DFT results

Compound, Space group, Method, Remark, Result
LiSrVO4, Cc, r2SCAN+rVV10, -, volume 13 Å3/atom
VMo2S4, P-1, r2SCAN, -, total magnetic moment per atom 0.0 Bohr magnetons per atom
InZn2AgTe4, "I-42m, tetragonal", r2SCAN, -, computed VBM–CBM gap 1.1 eV
K2RhF4, I4/mmm, r2SCAN, the magnetic order is undecided, total magnetic moment per atom 0.0 Bohr magnetons per atom